First-principles data

Ge3Si2C (Imm2), neutral Ge vacancy (next to 4 Si), 30-atom cell, from the pure elements by PBEsol (remark: doubtful) → E$_{form}$ 0.83 eV